{"compound": "Cl substituting for Mo at the tetragonal MoSi2(110)/N-terminated WC-type TaN(0001) coincidence interface", "system": "one solute atom per 0.71 nm², matched at 4:9 surface cells, rotated by 0.1°, TaN strained by 2.8% and 2.5%", "method": "r²SCAN", "remark": "not checked against measurements; an idealized interface, with no sites tried inside the TaN", "segregation energy at the most stable site, relative to a substitutional site in bulk MoSi2 (negative = favorable segregation) [eV]": -4.67}
{"compound": "Ti substituting for Mo at the coincidence interface of tetragonal MoSi2(110) with Ti-terminated TiN(111)", "system": "substituting for Mo 3.5 Å from the interface plane, one solute atom per 0.71 nm², matched at 4:9 surface cells, rotated by 0.1°, TiN strained by 0.9% and 0.6%", "method": "r²SCAN", "remark": "not checked against measurements; an idealized interface, with no sites tried inside the TiN; may not be fully relaxed", "ΔE_seg from a substitutional site in bulk MoSi2 (negative = attractive) [eV]": -0.07}
{"compound": "S substituting for Mo at the coincidence interface of tetragonal MoSi2(110) with Ru(0001)", "system": "one solute atom per 1.24 nm², matched at 7:19 surface cells, rotated by 4.2°, Ru strained by 1.6% and 1.3%", "method": "RPBE", "remark": "not checked against measurements; an idealized interface, with no sites tried inside the Ru", "segregation energy at the most stable site, relative to a substitutional site in bulk MoSi2 (negative = favorable segregation) [eV]": -2.94}
{"compound": "Ti substituting for Si at the (114)[1-10] symmetric tilt grain boundary in C11b MoSi2", "system": "substituting on the most compressed Si site, one solute atom per 0.81 nm²", "method": "r²SCAN", "remark": "not checked against measurements", "ΔE_seg from a substitutional site in bulk MoSi2 (negative = attractive) [eV]": -0.52}